{"compound": "CdSn2SeTe2", "space_group": "P3m1", "system": "phosphorus on the selenium site (PSe), 1 in 4", "method": "DFT-PBEsol", "remark": "doubtful", "mean density of states in a window of roughly ±0.4 eV centred on EF [states/eV per atom]": 0.278}
{"compound": "Hf2CN", "space_group": "R-3m", "system": "neutral C-on-N antisite, 28-atom cell", "method": "DFT-PBE", "mean density of states in a window of roughly ±0.4 eV centred on EF [states/eV per atom]": 0.213}
{"compound": "PtTiS4", "space_group": "P-3m1", "system": "neutral platinum vacancy (VPt), 24-atom cell", "method": "PBE+D3(BJ)", "mean density of states in a window of roughly ±0.4 eV centred on EF [states/eV per atom]": 0.391}
{"compound": "Zr2CSn MAX phase", "method": "DFT-PBEsol", "mean density of states in a window of roughly ±0.4 eV centred on EF [states/eV per atom]": 0.391}
{"compound": "MoVS2Se2", "space_group": "P3m1", "system": "Sb substituting for Se (next to 3 Mo), 1 in 8", "method": "PBE+D3(BJ)", "mean density of states in a window of roughly ±0.4 eV centred on EF [states/eV per atom]": 0.472, "spin polarization around the Fermi energy [%]": -17.42, "net magnetic moment of the simulation cell (spin only) [μB]": 2.897, "largest atomic spin magnetic moment [μB]": 0.716}
{"compound": "ZrSeTe", "space_group": "P-3m1", "system": "arsenic on the selenium site (AsSe), 1 in 8", "method": "DFT-PBEsol", "mean density of states in a window of roughly ±0.4 eV centred on EF [states/eV per atom]": 0.281}
{"compound": "ZrTa2C3", "space_group": "P21/m", "method": "DFT-PBEsol", "mean density of states in a window of roughly ±0.4 eV centred on EF [states/eV per atom]": 0.285}
{"compound": "shandite-type In2Ni3S2", "system": "cadmium on the indium site (CdIn) (6-fold site), 1 in 8", "method": "DFT-r2SCAN", "mean density of states in a window of roughly ±0.4 eV centred on EF [states/eV per atom]": 0.414}
{"compound": "rock-salt ZrN", "space_group": "Fm-3m", "system": "neutral N vacancy, 32-atom cell", "method": "AM05", "mean density of states in a window of roughly ±0.4 eV centred on EF [states/eV per atom]": 0.353}
{"compound": "Ag", "space_group": "Im-3m", "method": "DFT-r2SCAN", "mean density of states in a window of roughly ±0.4 eV centred on EF [states/eV per atom]": 0.260}
{"compound": "Sn6Ge3Si5", "space_group": "Cm", "system": "antimony on the tin site (SbSn) (site 2 of 6), 8.33% Sb", "method": "DFT-PBE", "mean density of states in a window of roughly ±0.4 eV centred on EF [states/eV per atom]": 0.158}
{"compound": "NbTi4N5", "space_group": "R-3m", "method": "DFT-PBE", "mean density of states in a window of roughly ±0.4 eV centred on EF [states/eV per atom]": 0.441}
{"compound": "PdAsBr", "space_group": "P2_12_12_1", "method": "DFT-PBE", "mean density of states in a window of roughly ±0.4 eV centred on EF [states/eV per atom]": 0.420}
{"compound": "ordered Sn0.125Si0.375Ge0.5", "space_group": "R3m", "system": "neutral tin vacancy (VSn), 32-atom cell", "method": "DFT-PBE", "remark": "doubtful", "mean density of states in a window of roughly ±0.4 eV centred on EF [states/eV per atom]": 0.205}
{"compound": "TaSiC2", "space_group": "R3m", "system": "neutral hydrogen interstitial (H_i), 28-atom cell", "method": "DFT-PBEsol", "mean density of states in a window of roughly ±0.4 eV centred on EF [states/eV per atom]": 0.328}
{"compound": "Ga8Au3Sc3", "space_group": "C2/m", "method": "DFT (LDA)", "mean density of states in a window of roughly ±0.4 eV centred on EF [states/eV per atom]": 0.432}